Computed values

r²SCAN run on TlGaTe₂ (I4/mcm, no. 140) finished: bulk modulus B0 = 25 GPa
r²SCAN run on C₆H₈N₄ (Pna2₁, no. 33) finished: bulk modulus B0 = 15 GPa
r²SCAN run on Pd₂Zn₅ (C2/c, no. 15) finished: bulk modulus B0 = 123 GPa
r²SCAN+rVV10 run on Pr₂CoSn₄ (Amm2, no. 38) finished: bulk modulus B0 = 68 GPa
r²SCAN+rVV10 run on SrInBi₂ (P4/mmm, no. 123) finished: bulk modulus B0 = 42 GPa
r²SCAN run on spinel Sn₃N₄ (Fd3̄m, no. 227) finished: bulk modulus B0 = 187 GPa [lab value: bulk modulus 149 GPa (γ, spinel, equation of state)]
r²SCAN+rVV10 run on ordered ZnTe₀.₂₅Se₀.₇₅ (I4̄2m, no. 121) finished: bulk modulus B0 = 63 GPa
r²SCAN run on LiGe₃P₃ (Pbam, no. 55) finished: bulk modulus B0 = 36 GPa
r²SCAN run on Zr₂GaC MAX phase finished: bulk modulus B0 = 137 GPa
r²SCAN run on Ca2Ta2O7 (Fd-3m) finished: bulk modulus B0 = 164 GPa
r²SCAN+rVV10 run on La₂GdO₃ (P3̄m1, no. 164) finished: bulk modulus B0 = 141 GPa
r²SCAN run on Ti2BeSi2 (C2/m) finished: bulk modulus B0 = 150 GPa
r²SCAN run on AuGa (P2₁/m, no. 11) finished: bulk modulus B0 = 99 GPa
r²SCAN run on BaCuSb (P63/mmc) finished: bulk modulus B0 = 49 GPa
r²SCAN run on melilite-type Sr₂MgGe₂O₇ finished: bulk modulus B0 = 84 GPa
r²SCAN run on HfAuGa (P6̄m2, no. 187) finished: bulk modulus B0 = 146 GPa
r²SCAN run on MnFeAs (P6̄2m, no. 189) finished: bulk modulus B0 = 85 GPa
r²SCAN+rVV10 run on Sc₃Bi₂Te (Cmcm, no. 63) finished: bulk modulus B0 = 67 GPa
r²SCAN run on HfGe2 (Cmcm) finished: bulk modulus B0 = 121 GPa
r²SCAN run on HfTiIr (Imma) finished: bulk modulus B0 = 193 GPa
r²SCAN+U run on Sr₁₁LaFe₆Mo₆O₃₆ (P1, no. 1) finished: bulk modulus B0 = 166 GPa
r²SCAN run on SnBrCl (Pnma, no. 62) finished: bulk modulus B0 = 12 GPa
r²SCAN+D4 run on ScTeSe₂ (Cmcm, no. 63) finished: bulk modulus B0 = 50 GPa
r²SCAN run on MgTi₄N₅ (Immm, no. 71) finished: bulk modulus B0 = 269 GPa
r²SCAN+rVV10 run on CaGa₂S₄ (Cccm, no. 66) finished: bulk modulus B0 = 47 GPa
r²SCAN+rVV10 run on In₈As₇N (F4̄3m, no. 216) finished: bulk modulus B0 = 64 GPa
r²SCAN run on IrAg3 (Cmmm) finished: bulk modulus B0 = 137 GPa
r²SCAN+rVV10 run on ZrNiAl (P6̄2m, no. 189) finished: bulk modulus B0 = 151 GPa
r²SCAN+U+rVV10 run on LaNi4Sb3O12 (P1) finished: bulk modulus B0 = 131 GPa
GGA-PBEsol run on higher manganese silicide Mn₄Si₇ finished: bulk modulus B0 = 209 GPa
r²SCAN run on alpha2-Ti₃Ga, ISPIN = 1 finished: bulk modulus B0 = 125 GPa
r²SCAN run on V4Ge2C (Pbam) finished: bulk modulus B0 = 187 GPa